Task: estimate the HSE06 result for Ga2AlAsSb2 (I-4m2, no. 119) (ε_[110] = -3%, uniaxial).
Answer: volume 21 Å³ per atom

Task: estimate the r2SCAN result for PdNb2S4Se2 (C2/m, no. 12) (under uniaxial strain of +1% in the [010] direction, other dimensions fixed).
Answer: density of states within about 0.2 eV of the Fermi level 0.168 states/eV per atom

Task: estimate the LDA result for Zr6BSi2 (P-62m, no. 189) (with the lattice vectors of Ti6BSi2).
Answer: theoretical band gap 0.0 eV

Q: What does PBEsol give for barium indium oxide (Ba3In4O9) (R3, no. 146)?
A: The energy of formation is -2.0 eV per atom.

Q: What does PBEsol give for ordered Mg1.5Zn0.5SnO4 (R-3m, no. 166)?
A: The elastic constant C33 is 272.6 GPa, the elastic constant C44 is 52.49 GPa, the Poisson's ratio (Hill average) is 0.324, the longitudinal speed of sound in a polycrystal is 6.695 km/s, the transverse speed of sound in a polycrystal is 3.417 km/s and the elastic Debye temperature is 507.1 K.

Task: estimate the PBEsol result for Rb2KTeH (P4/mmm, no. 123) (ε_[100] = +3%, uniaxial).
Answer: lowest optical phonon at the zone centre (negative if imaginary) 31.55 cm⁻¹, mean electronic relative permittivity 4.002 and long-wavelength refractive index (mean over directions) 2.001

Task: estimate the SOGGA result for titanium vanadium nitride (Ti2V2N3) (C2/m, no. 12).
Answer: density of states within about 0.2 eV of the Fermi level 0.505 states/eV per atom

Q: What does r2SCAN give for lithium aluminum fluoride (Li2AlF5) (P4/mmm, no. 123) (remark: doubtful)?
A: The hole mass (harmonic mean over directions) is 2.684 m_e.